Crystal	Symmetry	Case	Method	c-axis phonon thermal conductivity κ$_{ph}$ at T = 300 K (Boltzmann transport equation, r²SCAN meta-GGA) [W/mK]
orthorhombic Be2 Mg1 Se3	Cmc2$_1$	temperature: 300	DFT (r2SCAN)	20.40
orthorhombic Cd2 S3 Zn1	Cmc2$_1$	temperature: 300	r2SCAN+rVV10	8.14
orthorhombic K2 Mg3 P4 Si1	Ibam	temperature: 300	DFT (r2SCAN)	0.92
monoclinic Ga4 In2 O9	C2/m	temperature: 300	DFT (r2SCAN)	11.27